First-principles data

We ran DFT-r2SCAN on Al at the Σ27 (115)[1-10] symmetric tilt grain boundary in fcc Cu (solute coverage of 1.0 nm⁻²) (remark: this method missed its lab check; may depend on the cell's size) and found that its segregation energy from its most stable site in bulk Cu (negative if bound) (most stable site) is -0.12 eV.